Formula  Symmetry  System  Functional  Remark  Result
rutile TiO2  -  (110) film strained 25% of the way to the lattice of RhO2, space group Ima2  r2SCAN+rVV10  not checked against measurements; its symmetry isn't settled  mean Ti–X distance (X = bonded atom) 1.957 Å; shortest nearest-neighbour bond length at Ti sites 1.943 Å; Ti-site ECoN 6; largest deviation of Ti from its ideal lattice site 0.02 Å; largest deviation of O from its ideal lattice site 0.00 Å
Ce-doped polar orthorhombic Hf0.25Zr0.75O2 (Pca2₁) with Ce on 3.12% of cation sites  -  no applied stress, one quasirandom Zr24Hf7CeO64 supercell, single-domain homogeneous reversal, Pbcm-mediated, O crossing from one side of the cation planes to the other  DFT-r2SCAN  the same calculation in r2SCAN+rVV10 missed its lab check; real films switch at far lower fields  intrinsic coercive field from the maximum slope of the switching path, forward 15.0 MV/cm; intrinsic switching field from the maximum slope of the energy path, backward 15.0 MV/cm
monoclinic InGaZnO4  No. 10  vacancy–Si defect pair (VGa–SiGa), Ga and Zn ordered in rows, charge -1, spin 1/2, about C1 symmetry, nucleus: O with 2 Ga at 1.89 to 2.20 Å and 2 Zn at 1.98 to 1.99 Å, 2.55 Å from the atom with the most spin  PBEsol on HSE06 geometries  this charge is never the stable one  isotropic ¹⁷O hyperfine constant A_iso -14.2 MHz; anisotropic part b of the ¹⁷O hyperfine interaction (A∥ = a_iso + 2b) -14.6 MHz; net unpaired spin inside the atomic Voronoi polyhedron 0.089 electrons
interstitial C at the asymmetric 86° grain boundary (8 -9 1 5)/(4 -3 -1 -15) in hcp Ru  -  site ranked 71 of 84 from the most stable by a learned potential, 0.97 solute atoms per nm²  DFT-r2SCAN  not checked against measurements  segregation energy relative to the most stable bulk Ru site (negative = bound) -0.36 eV
bare TiN (100) substrate  -  surface Ti atom (bonded to 5 N, and to C of the adsorbate; level with the adsorbate-free surface's top heavy atom) beside intact adsorbed acetone, at a coverage of 0.86/nm²  r2SCAN+rVV10  -  shortest Ti-N bond distance 2.12 Å; longest Ti–N bond length 2.18 Å; substrate–adsorbate bond distance d(Ti–C) 2.26 Å
otherwise H-covered Ge(001)-2×1, with its top layer of Si  -  band of the wag of SiH2 bonded to two Ge (mixed with the bend of SiH bonded to Cl and two Ge; one mode per cell) at the reacting site before the step Cl* + H* → HCl(g) (with both atoms from the first of two neighbouring top atoms that aren't dimerised (SiH-Cl and SiH-H); each site atom also has an outer H), computational cell 2.6 nm² in area  DFT-PBEsol  -  band position (harmonic approximation) 612 cm⁻¹
a-InGaZnO (In:Ga:Zn = 2:1:1)  -  O atom (of a hydroxyl; neighbours In at 2.17 Å (which has 6 O), In at 2.25 Å (6 O), In at 2.29 Å (6 O); H at 0.967 Å; 0.97 Å from the defect) at interstitial H (charge +1; as a hydroxyl; nearest metals In at 2.7 Å, In at 2.7 Å, In at 2.8 Å, In at 3.2 Å and Ga at 3.4 Å)  HSE06 on r2SCAN geometries  such values missed their lab check; a learned potential made the glass  ¹⁷O C_Q -6.65 MHz; EFG tensor asymmetry 0.49
amorphous SiO2 with an areal OH density of 4.1 groups/nm²  -  reaction OH* + MeSO3H → O3SMe* + H2O (surface group's replacement), slab model with a 1.45 nm² lateral cell  transition-state theory on ωB97M-V//r2SCAN+rVV10 with a CCSD(T) cluster correction  not checked against measurements; one patch of a glass that a learned potential made  base-10 logarithm of the per-site rate (s⁻¹, per free site) of barrier crossing from the gas at 1 Torr and 200 °C 0.2; base-10 logarithm of the per-site rate (s⁻¹, per free site) of barrier crossing from the gas at 1 Torr and 300 °C 0.0; base-10 logarithm of the per-site rate (s⁻¹, per free site) of barrier crossing from the gas at 1 Torr and 400 °C -0.2; log10 of the rate constant in s⁻¹ from the adsorbed state at 100 °C -1.4; log10 of the rate constant in s⁻¹ from the adsorbed state at 200 °C 1.2; log10 of the rate constant in s⁻¹ from the adsorbed state at 300 °C 2.9
gas-phase dissociative ionization e⁻ + ZrCpF3 → ZrF3 + Cp⁺ + 2 e⁻  -  -  r2SCAN-D4//ωB97X-D3(BJ)  not checked against measurements  thermochemical threshold at 0 K 12.21 eV
hexagonal AlN  No. 186  PKA on the N sublattice, wurtzite lattice, 4 Al nearest neighbours, simulation cell of 192 atoms at 0 K, initial velocity at roughly 3° to [000-1] and 3° to the direction towards a bonded neighbour, along a line passing 0.1 Å from the Al atom 1.9 Å in front, a single 117 eV recoil event  r2SCAN molecular dynamics  -  excess potential energy over the defect-free crystal at t = 25.8 fs 39.48 eV; excess potential energy over the defect-free crystal at t = 38.68 fs 67.97 eV; excess potential energy over the defect-free crystal at t = 58.77 fs 79.09 eV; excess potential energy over the defect-free crystal at t = 88.09 fs 68.45 eV; excess potential energy over the defect-free crystal at t = 130.71 fs 52.06 eV; excess potential energy over the defect-free crystal at t = 196.79 fs 46.23 eV
RhZn  Pm-3m  -  DFT-PBEsol  not checked against measurements  ballistic-limit conductance per cross-sectional area, current crossing the (001) plane 1.07 ×10¹⁵ S/m²; ballistic-limit conductance per cross-sectional area, current crossing the (110) plane 1.03 ×10¹⁵ S/m²; ballistic-limit conductance per cross-sectional area, current crossing the (111) plane 1.03 ×10¹⁵ S/m²; direction-averaged specific Sharvin conductance 1.04 ×10¹⁵ S/m²
the reaction BH2OCH(CH2N(CH3)2)(CH3)* → BHOCH(CH2N(CH3)2)(CH3)* + H* on Cu(111)  -  -  r2SCAN+rVV10//rev-vdW-DF2  the same calculation in rev-vdW-DF2 missed its lab check  ETS − EIS, with the adsorbed reactant as initial state 0.28 eV; ETS − E(gas-phase reactant) -0.78 eV
wurtzite GaN doped with Zr (6.25% of cation sites), charge-compensated by cation vacancies (2.08% of cation sites)  -  stress-free, Ga44Zr3N48 SQS supercell, one configuration  DFT-HSE06  not checked against measurements  ε11^S (static, ⊥ c) 9.86; low-frequency dielectric constant for E ∥ c, clamped cell 11.24
organosilicate glass (SiCOH) with one methyl group to three Si (modelled as Si30C10O55H30)  -  one NO molecule, at one cell's bottleneck, centred 1.45 Å from the nearest atom of the undisturbed glass, closest contact N to H 2.37 Å  transition-state theory on r2SCAN+rVV10  not checked against measurements; the glass is a bond-switching model; the search can miss sites where the gas takes an electron or reacts; uncertain by an order of magnitude or more; a real film may be far more permeable  common logarithm of that cell's permeation coefficient in mol/(m s Pa) for a dilute gas at 25 °C -21.5; common logarithm of that cell's permeation coefficient in mol/(m s Pa) for a dilute gas at 200 °C -19.1; common logarithm of that cell's permeation coefficient in mol/(m s Pa) for a dilute gas at 400 °C -17.8
cubic Al3Sc  No. 221  Si dopant on an Al site (SiAl)  r2SCAN + defect scattering theory  not checked against measurements  specific residual resistivity (dilute limit) 1.45 μΩ cm per at.%
gaseous GaMePh  -  name: methyl(phenyl)gallium  ωB97M-V//ωB97X-D3(BJ)  -  rms radius of the hole orbital for vertical ionization 1.9 Å